Within HISS, W on Ga's site with added H near the interface of amorphous SiO2 on β-Ga2O3(-201) (site 2.6 Å deep in the β-Ga2O3 layer from interface 1) (remark: one site in one model; includes a wider rearrangement of the stack; its depth differs with its charge; not checked against measurements) is found to have a transition level above valence band of β-Ga2O3 (+2/+1) of 4.04 eV and a transition level above valence band of β-Ga2O3 (+1/0) of 4.61 eV.